reaction 1/2 [Cu(Me-amd)]2(g) + Al(CH3)3(g) → Cu(s) + Al(Me-amd)(CH3)2(g) + CH3(g), Me-amd: N,N'-dimethylacetamidinate by ωB97M-V with measured sublimation enthalpies (remark: this method missed its lab check) → change in enthalpy on reaction, ΔH, at 298 K -0.30 eV
the reaction Pt(CH3)2(cod)(g) + CH3CH(CH3)OH(g) → Pt(s) + CH3C(CH3)O(g) + 5 C2H2(g) + 5 H2(g), cod: 1,5-cyclooctadiene by ωB97M-V with measured sublimation enthalpies (remark: this method missed its lab check) → change in enthalpy on reaction, ΔH, at 298 K 11.29 eV
Mo(C6H6)2/N2H4 process for Mo, Mo(C6H6)2(g) + 18 N2H4(g) → Mo(s) + 12 HCN(g) + 24 NH3(g) by ωB97M(2) with measured sublimation enthalpies (remark: the same calculation in ωB97M-V missed its lab check) → change in enthalpy on reaction, ΔH, at 298 K -15.62 eV
reaction Ru(acac)3(g) + 5 O3(g) → Ru(s) + 6 CO2(g) + 9 CO(g) + 21/2 H2(g), acac: acetylacetonate by ωB97M(2) with measured sublimation enthalpies (remark: the same calculation in ωB97M-V missed its lab check) → change in enthalpy on reaction, ΔH, at 298 K -32.14 eV
overall reaction WCl5(g) + (5/6) (CH3)3CNH2(g) → W(s) + (5/6) CH3CCH(g) + (5/6) HCN(g) + 5 HCl(g) by ωB97M-V with measured sublimation enthalpies (remark: this method missed its lab check) → change in enthalpy on reaction, ΔH, at 298 K 3.74 eV
the reaction 3 Al(CH3CH(CH2)CH3)3(g) + Cu(acac)2(g) → CuAl(s) + 2 Al(CH3CH(CH2)CH3)2(acac)(g) + 5 CH3C(CH2)CH3(g) + 5/2 H2(g), acac: acetylacetonate by ωB97M-V with measured sublimation enthalpies and rev-vdW-DF2's formation energy of the solid (remark: this method missed its lab check) → change in enthalpy on reaction, ΔH, at 298 K -2.17 eV
reaction 31 Ni(Me-amd)2(g) + 12 SiHCl3(g) → Ni31Si12(s) + 62 CH3NC(CH3)NCH2(g) + 19 H2(g) + 36 HCl(g), Me-amd: N,N'-dimethylacetamidinate by CCSD(T) with measured sublimation enthalpies and rev-vdW-DF2's formation energy of the solid → change in enthalpy on reaction, ΔH, at 298 K 61.81 eV
the reaction MoO2Cl2(g) + 5 Si2Cl6(g) + 2 H2(g) → MoSi2(s) + 8 SiCl4(g) + 2 H2O(g) by CCSD(T) with measured sublimation enthalpies and rev-vdW-DF2's formation energy of the solid → change in enthalpy on reaction, ΔH, at 298 K -4.77 eV
conversion of 4 TiF4 and 6 SiH2I2 gas molecules into one formula unit of solid TiSi2 plus 3 TiI4, 4 SiF4 and 6 H2 in the gas phase by ωB97M(2) with measured sublimation enthalpies and rev-vdW-DF2's formation energy of the solid (remark: the same calculation in ωB97M-V missed its lab check) → change in enthalpy on reaction, ΔH, at 298 K -7.58 eV
the reaction ScBr3(g) + 5/2 SiH2Cl2(g) → ScSi(s) + 3/2 SiBr2(g) + 5 HCl(g) by CCSD(T) with measured sublimation enthalpies and rev-vdW-DF2's formation energy of the solid → change in enthalpy on reaction, ΔH, at 298 K 6.26 eV
the reaction Rh(hfac)(CO)2(g) + 3 O3(g) + 9/2 H2(g) → Rh(s) + CF3CHO(g) + CO2(g) + 3 CO(g) + 3 O2(g) + CH4(g) + H2O(g) + 3 HF(g), hfac: hexafluoroacetylacetonate by ωB97M(2) with measured sublimation enthalpies (remark: the same calculation in ωB97M-V missed its lab check) → change in enthalpy on reaction, ΔH, at 298 K -13.17 eV
reaction Ir(hfac)(CO)2(g) + 10 O3(g) + 5/2 H2(g) → Ir(s) + 7 CO2(g) + 10 O2(g) + 6 HF(g), hfac: hexafluoroacetylacetonate by CCSD(T) with measured sublimation enthalpies → change in enthalpy on reaction, ΔH, at 298 K -41.31 eV